First-principles data

crystal  system  theory  remark  E_ads for reactive adsorption from the gas phase (negative if exothermic) [eV]
atomic N adsorbate on Si(111) capped with one H per top Si atom  coverage 0.87 per nm², reacted: NH (with H from the surface, on Si)  RPBE-D3//r²SCAN+rVV10  not checked against measurements; other products may be lower  -3.98
H₂S adsorbed on the hydroxylated (1̄11) surface of monoclinic HfO₂ carrying 2.3 terminal OH, 2.3 bridging OH and 2.3 H₂O per nm²  coverage 0.76 per nm², reacted: split into SH (on Hf) and H (on O), 1 S-H bond opened  r²SCAN+rVV10  not checked against measurements; other products may be lower  -0.81
tBuCOOH adsorbed on amorphous SiO2 with 4.1 Si-CH3 per nm²  coverage 0.69 per nm², reacted: C6H13O2 (with CH3 from the surface, on Si)  RPBE-D3//r²SCAN+rVV10  not checked against measurements; one small patch, and a learned potential made the glass; other products may be lower  -0.69
Pt(MeCp)Me3 adsorbed on bare θ-TaN(0001), ending in Ta  coverage 1.12 per nm², reacted: split into PtC6H7 (on Ta) and 3 × CH3 (on Ta), 3 Pt-C bonds opened  rev-vdW-DF2  the same calculation in r2SCAN+rVV10 missed its lab check; the surface is metastable, as it has a lower form; other products may be lower  -7.83
MoO₂Cl₂ adsorption on Si₀.₅Ge₀.₅(100), each dimer OH-terminated at Si and H-terminated at Ge, in an alternating (zigzag) arrangement along the row  coverage 0.82 per nm², reacted: split into MoOCl2 (on Ge and H) and O (on Ge and Si), 1 Mo-O bond opened  rev-vdW-DF2//r²SCAN+rVV10  not checked against measurements; one random arrangement of the alloy; other products may be lower  -0.88